Calculations on a (1 1 0)-oriented TaW5 surface (C2/m, monoclinic) (slab thickness = 6.0 Å) with HSE06 hybrid DFT yield a theoretical VBM–CBM gap of 0.00 eV.
Calculations on a (1 1 0)-oriented KVCl6 surface (F-43m, cubic) (slab thickness = 13.6 Å) with DFT (PBEsol) yield a theoretical VBM–CBM gap of 0.86 eV.
With HISS+SOC, we obtain for a (11-20)-oriented tungsten dinitride surface (P6422, hexagonal) (slab thickness = 9.7 Å) a theoretical VBM–CBM gap of 0.00 eV.
With r2SCAN meta-GGA, we obtain for a (0 0 1)-oriented LiCaBi surface (Pnma, orthorhombic) (slab thickness = 12.6 Å) a theoretical VBM–CBM gap of 0.95 eV.